HSE06 gives Ca1 Li2 Ni1 O3 (R3m) a calculated band gap Eg of 5.0 eV.
SCAN predicts that O2 Ti1 (C2/c) has a mass density of 2.77 g/cm³. Experiment gives O2 Ti1 (rutile, P42/mnm) a density of 4.26 g/cm³ (specific gravity).
PET-OMat, harmonic, on a structure that the potential relaxed and DFT didn't gives Si1 Y4 Zr1 (Pbcm) a lowest Γ-point optical phonon frequency from a machine-learned potential (negative if imaginary) of 13 cm^-1, an ω_max(Γ) (MLIP, no LO-TO splitting) of 277 cm^-1, a lowest phonon frequency at cell-doubling wavevectors from a machine-learning potential (negative if imaginary) of 6 cm^-1, a largest imaginary phonon frequency from a machine-learning potential (given as negative, 0 if none) of 0 cm^-1, a MLIP maximum phonon frequency of 277 cm^-1 and a MLIP-predicted mean phonon wavenumber of 132 cm^-1.
r²SCAN gives Ba1 O3 V1(211) (Pm-3m) a specific surface energy of 0.5 J m-2.
r²SCAN predicts that Ga5C4 (P-1) has a formation energy per atom of 0.1 eV/atom.
r²SCAN predicts that Be3 Li4 O5(051) (Imm2) has a specific surface energy of 1.0 J m-2.
r2SCAN+rVV10 predicts that Al2 Fe1 Te6 Zn1 (P1) has a formation energy per atom of -0.4 eV/atom.
r²SCAN gives Cs2 O1 (P42/mnm) a mass density of 4.42 g/cm³, a formation energy ΔEcp relative to the most competing phases of 83 meV/atom and an atomization energy per atom of 2.43 eV/atom. When Cs2 O1 (R-3m) is measured, the density is 4.65 g/cm³ and the cohesive energy is 723 kJ/mol (atomization energy of the solid, per formula unit).
r2SCAN+rVV10 gives Be1 Cu1 Li1 O4 Si1 (I-4) a formation energy per atom of -2.4 eV/atom.
r²SCAN gives Ag3 Ga1 O4 Pd1 (P31m) an atomic volume of 13 A^3/atom.
r²SCAN gives Mo2 O5 Si1 (P-62m) a net magnetic moment μ of 0.0 Bohr magnetons per atom.
r²SCAN predicts that Li2 Mo3 N6 Ni1 (P6322) has an atomic volume of 9 A^3/atom.
HSE06+D3 gives Re(NH3)2O(OH)2·2H2O (C2) an atomic volume of 7 A^3/atom.
r²SCAN predicts that YScO2 (R-3m) has a G of 103 GPa and a Young's modulus E of 251 GPa.
r²SCAN gives N3 Ta1 Zr1 (Pnma) an incompressibility of 277 GPa.
r2SCAN+rVV10 gives O7 Ru1 Si2 (P1) a formation energy per atom of -2.2 eV/atom.